Calculated properties

crystal & symmetry & system & functional & remark & result \\
\hline
the gas-phase reaction Te(NEtMe)2 + NH3 → Te(NH2)(NEtMe) + HNEtMe & - & - & CCSD(T)//PBE0-D3(BJ) & not checked against measurements; the barrier from the reactants' complex may be much higher & activation enthalpy at 298 K (one step, from separated reactants) 75.3 kJ/mol \\
fluorinated MgO(111), with 13.1 bridging F per nm² & - & recoil ejection of F from the surface, kick along the outward normal to the F atom, which has 3 F-Mg bonds to the surface and is outermost, 0.91 nm² cell at 0 K, one trajectory after a recoil of 9.176 eV & r²SCAN molecular dynamics & the fragment may still share charge with the slab where its flight was stopped & rise of the F (at 5.68 fs) 0.54 Å; rise of the F (at 11.91 fs) 1.07 Å; rise of the F (at 17.83 fs) 1.52 Å; rise of the F (at 26.1 fs) 2.05 Å; rise of the F (at 35.95 fs) 2.58 Å; rise of the F (at 45.47 fs) 3.02 Å \\
Cl⁻ production by DEA to gas-phase WOCl$_3$ with WOCl$_2$ as the neutral fragment & - & - & B2GP-PLYP-D3(BJ)//ωB97X-D3(BJ) & not checked against measurements; a ground state's spin is unsure & thermochemical threshold energy at 0 K 0.37 eV \\
ZrN & Fm-3m & free-standing 0.23 nm thick (100) film, 1 atomic layer & r2SCAN meta-GGA & this method missed its lab check on elements' work functions & work function 3.77 eV \\
amorphous In-Ga-Zn oxide (In:Ga:Zn = 2:1:2) & - & O atom (bonded to 1 In, 1 Ga and 2 Zn at 1.94 to 2.22 Å), defect-free, quenched sample 1 & HSE06 on r²SCAN geometries & such values missed their lab check; a learned potential made the glass & quadrupole coupling C_Q of ¹⁷O -2.14 MHz \\
the reaction CCHCC* → CHC* + C2* on W(110) & - & - & optB88-vdW//rev-vdW-DF2 & the same calculation in rev-vdW-DF2 missed its lab check & activation barrier from the adsorbed reactant 0.31 eV \\
gaseous AlMe(NH2)2 & - & name: diamido(methyl)aluminium & ωB97M-V//ωB97X-D3(BJ) & - & N 2p share of the orbital emptied by vertical ionization 99 %; root-mean-square radius of the orbital emptied by vertical ionization 1.9 Å \\
diamond cubic silicon & No. 227 & H$_{i}$, charge state -1 & r²SCAN + T-matrix & not checked against measurements & resonant phonon-scattering frequency 3.5 THz \\
gaseous ZrCpBr & - & name: bromo(cyclopentadienyl)zirconium & ωB97M-V//ωB97X-D3(BJ) & the singlet is spin-contaminated, so the true gap is probably about twice this & electronic energy of the singlet relative to the triplet 0.10 eV \\
CH$_3$CHO_ads on copper (111) & - & - & RPBE//rev-vdW-DF2 & the same calculation in rev-vdW-DF2 missed its lab check & adsorption energy (negative if bound) 0.14 eV; formation energy (against CH4(g), H2O(g) and H2(g)) 2.84 eV \\
antipolar o-HfO$_2$ (Pbca) with 3.12% Ba cation substitution compensated by 1.56% vacancies on the O sublattice & - & polar-phase (001) in-plane lattice, ε$_∥$ = 0%, this phase in its lowest-energy epitaxial orientation, single quasirandom Hf$_{31}$BaO$_{63}$ supercell & r²SCAN+rVV10 & - & effective coordination number of Ba 7.3; mean bond length of Ba 2.618 Å; effective coordination number of Hf 6.7; mean bond length of Hf 2.132 Å; effective coordination number of O 3.3; mean bond length of O 2.131 Å \\
gas-phase reaction Lu(OEt)3 → Lu(OH)(OEt)2 + C2H4 & - & - & r²SCAN-D4//PBE0-D3(BJ) & not checked against measurements & activation enthalpy at 298 K (one step) 264.7 kJ/mol \\
amorphous SiO$_2$ surface with an OH density of 4.1 nm⁻² & - & reaction [C4H12NSi]* + Ru(cymene)(chd) → [C4H12NSi]Ru(cymene)* + chd (Ru(cymene)(chd) = (1,3-cyclohexadiene)(p-cymene)ruthenium) at a full inhibitor layer of bis(dimethylamino)dimethylsilane (bound by SiMe2(NMe2)2 + H* → SiC4H12N* + C2H7N; 2.1 per nm²), less one molecule per cell,, supercell area 1.45 nm², p$_{gas}$ = 10 Pa & transition-state theory on r²SCAN+rVV10 & not checked against measurements; from a constrained structure, not a true saddle; one patch of a glass that a learned potential made; the reference layer relaxed to a lower form; the slab has a lower form; the true top may be higher; with estimated vibrations & log10 of the prefactor of the reaction from the adsorbed state in s⁻¹ (250 °C) 12.0; log10 of the rate constant of the reaction from the adsorbed state in s⁻¹ (250 °C) -14.4 \\
ruthenium aluminide & No. 221 & Ar bound to the Al vacancy & r²SCAN+rVV10 on rescaled r²SCAN geometries & not checked against measurements; the small cell strains the interstitial, raising its energy; the lone vacancy reconstructs, with one Ru atom moved from its own site to a site of Al & log10 of the vacancies per host atom needed to trap half of the Ar (100 °C) -80.0; log10 of the vacancies per host atom needed to trap half of the Ar (400 °C) -44.2; log10 of the vacancies per host atom needed to trap half of the Ar (800 °C) -27.6 \\
zirconium disilicide & No. 63 & N$_{i}$ & LAK + defect scattering theory & not checked against measurements; another form has nearly the same energy & residual resistivity in the dilute limit (averaged over directions) 37.3 μΩ cm per at.% \\
the aqueous reaction HCl + Nb(O)(OH)2(ONb(O)(OH)2) → Nb(O)Cl(OH)2 + Nb(O)(OH)3 & - & undissociated molecules at 1 mol/L in pure water, no explicit solvent & LC-ωPBE-D3(BJ)/SMD//B3LYP-D4 & checked against only a few measurements & Gibbs energy of reaction at 25 °C -12.9 kJ/mol \\
alpha-Al2O3 & R-3c & interstitial O next to interstitial O, charge +1, spin 1/2, about C1 symmetry, nucleus: Al with 5 O at 1.77 to 2.11 Å, 2.48 Å from the atom with the most spin & PBEsol on HSE06 geometries & the isotropic part lacks core polarization & isotropic ²⁷Al hyperfine coupling a -2.67 MHz; axial ²⁷Al hyperfine coupling b (A∥ = a + 2b) 0.71 MHz \\
reaction Al(iPr-amd)I* → Al(iPr-amd)* + I* on Al/Ni-terminated NiAl(110) & - & iPr-amd: N,N'-diisopropylacetamidinate & rev-vdW-DF2 & this method missed its lab check; a bond is so stretched that an adsorbate may be little more than its pieces & activation barrier from the adsorbed reactant 0.18 eV \\
gaseous TiCl2(OtBu)⁻ & - & triplet, anion of: (tert-butoxo)dichlorotitanium & ωB97X-D3(BJ) & - & Ti-Cl distance (center to ligand) 2.374 Å; Ti-O distance 1.854 Å; Cl-Ti-Cl angle 113 degrees; Cl-Ti-O angle 123 degrees \\
(0001) face of beta-Si$_3$N$_4$ bearing 6.0 NH$_2$ and 6.0 NH species per square nanometre & - & surface N atom (bonded to 2 Si, and to Zr of the adsorbate; 1.4 Å below the adsorbate-free surface's top heavy atom) beside the adsorbed product of the step N-ZrCl3* + NH3 → N-ZrCl2(NH2)* + HCl (earlier: ZrCl4 binds at N-H and loses Cl as HCl), at a coverage of 0.67/nm² & HSE06 ΔSCF on r²SCAN+rVV10 geometries & its lab check passed, but had no case like this; the product may have lower forms & core-level N 1s binding energy (from the vacuum level of the adsorbate-free surface, calibrated to one measured line) 399.72 eV; core-level N 1s binding-energy shift (relative to the substrate's own line) -0.72 eV \\
hafnium orthosilicate & No. 141 & V$_{Si}$, ground-state configuration in each charge state & HSE06 hybrid DFT & the same atoms are lower as another defect; the supercell may bias an open shell's anisotropy; not checked against measurements & lowest principal value of the elastic dipole (positive if it expands the crystal) (charge 0) -2.0 eV; middle principal value of the elastic dipole (positive if it expands the crystal) (charge 0) 7.4 eV; highest principal value of the elastic dipole (positive if it expands the crystal) (charge 0) 13.8 eV \\
Si-O cleavage by aqueous HF/HCl in a Si(OSiH$_3$)F$_2$-OSiH$_3$ cluster representing SiO$_2$ & - & associative route in 1 M pre-associated etchant with 3 extra explicit solvent waters & ωB97M-V/C-PCM//B3LYP-D4 & this method missed its lab check; the change with temperature is unreliable & log10 of the Eyring rate per bond in s⁻¹ (80 °C, 1 mol/L of preassociated etchant) 2.2 \\
wurtzite Al$_{0.75}$Sc$_{0.25}$N containing 33.3 at.% gallium relative to total cations & - & zero stress, single Al$_{20}$Ga$_{16}$Sc$_{12}$N$_{48}$ SQS, lowest-energy unconstrained switching path found, 48 f.u. reversed & r²SCAN+rVV10 & not checked against measurements & switching barrier 84.4 meV per formula unit \\
p(2×1)-O/Mo(110) (0.5 ML, threefold hollow) & - & intact adsorbed HF, at a coverage of 0.89/nm² & r²SCAN on r²SCAN+rVV10 geometries & at best metastable, as a reacted form is lower & work function with the adsorbate 5.07 eV \\
gas-phase dissociative electron attachment e⁻ + Si(NHtBu)2 → Si(NHtBu)⁻ + NHtBu & - & - & B2GP-PLYP-D3(BJ)//ωB97X-D3(BJ) & not checked against measurements; a ground state's spin is unsure & thermochemical threshold energy at 0 K 3.95 eV \\
one Ni adatom on bare c-TaN(100) (distorted) & - & unreacted adsorbed state & DFT (PBEsol) & the same calculation in r2SCAN+rVV10 missed its lab check; a soft, vacancy-free slab, unlike the real crystal & binding energy against the free atom (positive if bound) 3.96 eV \\
reaction NHF(g) → NF(g) + H(g) & - & - & r²SCAN-D4//ωB97X-D3(BJ) & not checked against measurements & bond dissociation energy at 0 K 3.06 eV \\
CH$_3$CH(C)NCHC_ads on nickel (111) & - & - & rev-vdW-DF2 & - & net Bader charge on the adsorbate -0.68 e; work function change on adsorption (one adsorbate per 0.85 nm²) -0.25 eV; highest harmonic wavenumber of the adsorbate 3037 cm-1 \\
Zr in place of Hf at the head-to-tail 90° domain wall on (011) in polar orthorhombic (Pca21) HfO2 & - & a twin that exchanges b and c, by the operation (a,c,b), charge 0, defect at (0.5, 0.5, 0) of the non-polar parent's cell, one defect per 74 Å² of wall, wall moving with oxygen staying in its cation tetrahedron & r²SCAN+rVV10 & not checked against measurements & barrier for the wall to step through the defect (easier direction) 0.045 eV; barrier for the wall to step through the defect (harder direction) 0.097 eV; highest overall climb for the wall to pass the defect (easier direction) 0.124 eV; highest overall climb for the wall to pass the defect (harder direction) 0.124 eV; barrier for the same area of wall without the defect 0.069 eV \\
bare TiN(100) & - & MoCl5 adsorbed on a full inhibitor layer of methanethiol (bound by MeSH → CH3S* + ½ H2; 6.2 per nm²), less one molecule per cell,, 1.78 nm² cell & r²SCAN+rVV10 & it binds more strongly between the inhibitors; its electronic state is in doubt; the adsorbed precursor is ionized, so this holds only at about one per cell & shortest distance from the molecule's Cl to an inhibitor's H 2.64 Å; height of the precursor's Mo above the undisturbed layer's top heavy atom 3.1 Å; net Bader charge of the adsorbed molecule -0.75 e \\
gas-phase reaction GaCl2(Me-amd) → GaCl2 + Me-amd & - & Me-amd: N,N'-dimethylacetamidinato & a collision-limit estimate on PBE0-D3(BJ) & not checked against measurements & log10 of an upper bound on the high-pressure rate constant in s⁻¹ (200 °C) -23.5; log10 of an upper bound on the high-pressure rate constant in s⁻¹ (300 °C) -16.0; log10 of an upper bound on the high-pressure rate constant in s⁻¹ (400 °C) -10.7 \\
amorphous InGaZnO_x (In/Ga/Zn molar ratio 1/2/1) & - & O atom (bonded to 2 Ga and 1 Zn; 3.92 Å from the defect) at an O vacancy holding one H (charge +1; as H on metal; the missing O was bonded to 1 In and 2 Ga; nearest metals Ga at 1.8 Å, In at 1.9 Å, Ga at 2.2 Å, Ga at 3.6 Å and Ga at 3.7 Å) & r2SCAN meta-GGA & such values missed their lab check; a learned potential made the glass; includes a lasting rearrangement of the glass & quadrupole coupling C_Q of ¹⁷O 4.07 MHz; field-gradient asymmetry η 0.47 \\